Calculated properties

At the r²SCAN level, nickel silicide (NiSi2) in Fm-3m (fluorite phase, (001)[110] shear deformation with the remaining strain components free to relax) shows a length of the most stretched Si–Si bond at 0% shear strain of 2.692 angstrom, a length of the most stretched Si–Si bond at 1.4% shear strain of 2.693 angstrom, a length of the most stretched Si–Si bond at 3.5% shear strain of 2.705 angstrom, a length of the most stretched Si–Si bond at 7% shear strain of 2.743 angstrom, a length of the most stretched Si–Si bond at 10.5% shear strain of 2.792 angstrom and a length of the most stretched Si–Si bond at 14% shear strain of 2.843 angstrom.